1. triclinic C3Cu2S3 (No. 2), Sn-on-S substitution (site 2 of 3), site fraction 1/12: DFT (PBEsol) substitution energy 1.19 eV
2. tetragonal IrPtSi2Y (100) (No. 129), slab thickness = 4.1 Å: r2SCAN meta-GGA mean distance to the nearest neighbour 2.484 Å, distance between the film's outermost nuclei 2.417 Å, shortest distance between two atoms 2.331 Å
3. Zr4GaPN2 (P-6m2): HSE06 hybrid DFT density of states within about 0.4 eV of the Fermi level 0.241 states/eV per atom
4. ScHf2NiCu2Al3 (Amm2), (010) surface, 11.1 Å film: r2SCAN+rVV10 (remark: doubtful: it includes the strain energy of another functional's geometry) surface energy 2.48 J/m²
5. Zr5N5O2 (C2/m), neutral N vacancy (5-fold site), 36-atom cell, from the pure elements: PET-OMAD-S (machine-learned potential) defect formation energy 3.68 eV
6. trigonal CuIn2Ni2 (10-10) (No. 164), slab thickness = 3.6 Å: DFT (PBEsol) computed band gap 0.00 eV
7. tetragonal Co3Rh (110) (No. 123), slab thickness = 3.6 Å: PBEsol+DMFT largest lasting moment of a d shell in the paramagnet 1.328 μB, largest instantaneous moment of a d shell 1.798 μB, mass enhancement of the quasiparticles 3.963
8. hexagonal S2TeZn3 (10-10) (No. 186), slab thickness = 6.8 Å: HSE06 hybrid DFT ionization potential 5.21 eV
9. HfZrTa4Al2C8 (P1): r2SCAN meta-GGA energy of formation -0.59 eV per atom
10. SrAu2Sn2 (P21/m): MS-PBEl (remark: doubtful) density of states within about 0.2 eV of the Fermi level 0.424 states/eV per atom
11. hexagonal C2InNb4P (11-20) (No. 187), slab thickness = 8.0 Å: TM density of states within about 0.2 eV of the Fermi level 0.667 states/eV per atom
12. triclinic As3Ga2In4Sb3 (No. 1), neutral In-on-As antisite defect (site 3 of 3), 36-atom simulation cell, with respect to the elemental phases: DFT-LDA (remark: doubtful: it includes the strain energy of another functional's geometry) defect formation energy 1.58 eV
13. rhombohedral ordered ScTe0.5Se0.5 (No. 160), S-on-Te substitution, site fraction 1/7: DFT (PBEsol) substitution energy -0.87 eV
14. trigonal I6Mg2V (No. 162), isolated sheet, 1L: r2SCAN meta-GGA largest spin moment on one atom 2.656 μB
15. tetragonal CaRuY2 (No. 123): rev-vdW-DF2 (remark: doubtful: it includes the strain energy of another functional's geometry) energy of formation -0.19 eV per atom
16. tetragonal zirconium monosulfide (ZrS) (No. 129), Mg-on-Zr substitution, site fraction 1/16: GFN1-xTB (tight binding) density of states within about 0.4 eV of the Fermi level 3.108 states/eV per atom
17. Ca2Rh (I4/mcm): DFT (PBEsol) bulk modulus 48 GPa
18. Mg2SiO4 (Fddd), (010) surface, 11.6 Å film: HSE06 hybrid DFT ionization potential 8.45 eV
19. tetragonal CuPd12Sn3 (No. 123), Ge-on-Sn substitution (site 1 of 2), site fraction 1/6: r2SCAN meta-GGA substitution energy 0.39 eV
20. monoclinic Al7Ni5Rh2 (No. 10), neutral vacancy on the Al sublattice (site 2 of 4), 28-atom simulation cell, with respect to the elemental phases: r2SCAN meta-GGA defect formation energy 2.74 eV
21. orthorhombic HfPdSi2 (010) (No. 26), slab thickness = 7.0 Å: DFT-LDA density of states within about 0.2 eV of the Fermi level 0.681 states/eV per atom
22. triclinic CaO5Si2, Sn-on-Si substitution (site 5 of 5), site fraction 1/8: DFT-LDA (remark: doubtful: it includes the strain energy of another functional's geometry) substitution energy 5.47 eV
23. AgGaBr2I2 (P1), neutral Ag-on-I antisite (site 2 of 2), 30-atom cell, from the pure elements: DFT (PBEsol) defect formation energy 1.91 eV
24. rhombohedral La2O6PtZn (No. 148), neutral vacancy on the La sublattice, 30-atom simulation cell: SCAN0 (remark: doubtful: the moment doesn't fit the electron count, so bands are partly filled on this k-mesh) computed widest gap near the Fermi level 2.194 eV, computed gap between filled and empty levels 0.000 eV, net spin moment of the cell 1.5 μB, largest spin moment on one atom 0.594 μB